Q: What does r²SCAN+rVV10 give for the reaction SiH2Cl* → SiHCl* + H* (decomposition of an adsorbed fragment; the group's H moves to a surface Si atom that is three or more bonds from its site, and its Si atom bonds to a surface Si atom that is two bonds from its site) at the two atoms of one dimer (Si-SiH2Cl and Si-Cl) on otherwise clean Si(001)-2×1 at ε∥ = −1.5% (slab model with a 2.29 nm² lateral cell) (remark: a bare dimer is flat rather than buckled in some state; the reference surface relaxed to a lower form)?
A: The ZPVE correction to the activation barrier is -0.10 eV.

Q: What does r²SCAN+rVV10 give for the etch step (*O)2SiCl2 + HCl(g) → (*O)SiCl3 + *OH (HCl breaking the Si-O back bond) on α-quartz SiO$_2$(0001) surface with 9.7 geminal OH groups per nm² (simulation box with 1.44 nm² in-plane area)?
A: The zero-point energy term ΔZPE in the reaction barrier from the adsorbed state is 0.07 eV, the zero-point energy correction to the TS energy with respect to the isolated reactants is 0.12 eV, the ZPE correction to the reactant adsorption energy is 0.05 eV and the ΔZPE of reaction, from isolated reactants to product is 0.12 eV.

Q: What does r²SCAN+rVV10 give for the etch step (*Ge)(*GeH)2Ge• + SF4(g) → (*Ge)(*GeH)2GeF + SF3(g) (the dangling bond taking F from SF4) on Ge(110), with one H on each top Ge atom (1.36 nm² cell)?
A: The zero-point energy term ΔZPE in the reaction barrier from the adsorbed state is -0.04 eV, the zero-point energy correction to the TS energy with respect to the isolated reactants is -0.04 eV and the ZPE correction to the reactant adsorption energy is 0 eV.